DFT results

1. hexagonal Nb₄AlSnC₂ in P6̄m2, #187, Si replacing C, 1/8 substitution: DFT-PBEsol substitution energy 2.91 eV
2. orthorhombic SrMgGe in Pnma, #62, Bi replacing Ge, 1/8 substitution: DFT-r2SCAN substitution energy 0.01 eV